We ran DFT (r2SCAN) on Al segregant at the O-terminated Rh(111)/SiO2(0001) coincidence interface (SiO2 as α-quartz) (most stable interstitial site, one solute atom per 0.81 nm², matched at 13:4 surface cells, rotated by 13.9°, SiO2 strained by -1.5% and -1.5%) (remark: not checked against measurements; an idealized interface, with no sites tried inside the SiO2; an atom of the other material was displaced) and found that its segregation energy from a substitutional site in bulk Rh (negative if bound) is -2.06 eV. We ran DFT (r2SCAN) on fluorine impurity at the CSL Σ5 (210)[001] symmetric tilt boundary in fcc rhodium (Γ = 1/0.81 atoms/nm²) (remark: this method missed its lab check) and found that its segregation energy from a substitutional site in bulk Rh (negative if bound) (most stable site) is -1.38 eV. When S at the Rh(111)/α-Al2O3(0001) coincidence interface with Al-terminated α-Al2O3 (solute on an Rh site 2.8 Å from the interface, one per 0.75 nm², 3:1 cell match, 30° rotation, Al2O3 strain -2.2% and -2.2%) is calculated with DFT (r2SCAN) (remark: not checked against measurements; an idealized interface, with no sites tried inside the Al2O3; the cell's two interfaces act on each other across the thin layer; the host has moments that may be an artifact), the segregation energy from a substitutional site in bulk Rh (negative if bound) is -0.16 eV. When Co at the Rh(111)‖3C-SiC(111) coincidence interface, SiC being Si-terminated (1 solute per 0.75 nm², 4:3 surface unit cell match, twist angle 30°, SiC strain 0.7% and 0.7%) is calculated with DFT (r2SCAN) (remark: not checked against measurements; an idealized interface, with no sites tried inside the SiC), the segregation energy from a substitutional site in bulk Rh (negative if bound) (most stable site) is -0.10 eV. We ran DFT (r2SCAN) on Al at the coincidence interface of Rh(111) with Ti-terminated TiN(111) (substituting on the most open Rh site, one solute atom per 1.00 nm², matched at 16:13 surface cells, rotated by 13.9°, TiN strained by -0.4% and -0.4%) (remark: not checked against measurements; an idealized interface, with no sites tried inside the TiN) and found that its segregation energy from a substitutional site in bulk Rh (negative if bound) is 0.79 eV. When Cu at the coincidence interface of Rh(111) with β-Si3N4(0001) (substituting on the most compressed Rh site, one solute atom per 1.56 nm², matched at 25:3 surface cells, rotated by 30°, Si3N4 strained by 2% and 2%) is calculated with DFT (r2SCAN) (remark: not checked against measurements; an idealized interface, with no sites tried inside the Si3N4), the segregation energy from a substitutional site in bulk Rh (negative if bound) is -0.04 eV. We ran r²SCAN+rVV10 on Si impurity at the coincidence-matched Rh(111)/bilayer-graphene heterointerface (one solute atom in 0.81 nm², cells matched 13:16 at the surfaces, in-plane twist 13.9°, graphene strains -1.6% and -1.6%) (remark: not checked against measurements; an idealized interface, with no sites tried inside the graphene) and found that its segregation energy from a substitutional site in bulk Rh (negative if bound) (most stable site) is -0.54 eV. When phosphorus segregated at the Rh(111)∥N-terminated wz-AlN(000-1) coincidence interface (most stable interstitial site, one solute atom per 0.75 nm², matched at 4:3 surface cells, rotated by 30°, AlN strained by -0.1% and -0.1%) is calculated with DFT (r2SCAN) (remark: not checked against measurements; an idealized interface, with no sites tried inside the AlN), the segregation energy from a substitutional site in bulk Rh (negative if bound) is 0.21 eV. When phosphorus at the coincidence-lattice interface of rhodium (111) with the tantalum-terminated (0001) face of WC-type TaN (solute on an Rh site 1.3 Å from the interface, one per 1.00 nm², 16:13 cell match, 13.9° rotation, TaN strain 1.5% and 1.5%) is calculated with DFT (r2SCAN) (remark: not checked against measurements; an idealized interface, with no sites tried inside the TaN), the segregation energy from a substitutional site in bulk Rh (negative if bound) is -0.71 eV.